First-principles data

BaYF$_{5}$ (P2$_{1}$/m) | r2SCAN shifted to the HSE06 gap | E$_{onset}$ (direct absorption, α = 1/μm): 9.28 eV | computed absorption onset relative to the band gap: 0.44 eV | E$_{onset}$ (direct absorption, α = 10/μm): 10.15 eV | direct optical absorption coefficient α at λ = 589 nm: 0.00 per μm | η$_{max}$ of an ideal 0.5 μm thick solar cell (direct transitions only): 0.0 %
Tl$_{2}$RaBr$_{8}$ (C2/m) | r2SCAN+rVV10 | electron band mass: 0.41 m0
V$_{3}$Co$_{4}$B$_{7}$ (Cmcm) | DFT (r2SCAN) | V-3d N(E$_{F}$) per eV per V atom: 1.05 | Co-3d N(E$_{F}$) per eV per Co atom: 0.92 | B-2p N(E$_{F}$) per eV per B atom: 0.10
C$_{15}$H$_{9}$BrCl$_{2}$O (P$\bar{1}$) | r2SCAN+rVV10 | hole effective mass at 25° from the normal to the ac plane: 6.3 m0 | effective mass of holes at an angle of 7° to [1$\bar{1}$$\bar{1}$]: 12 m0 | valence-band hole effective mass at an angle of 33° to a: 25 m0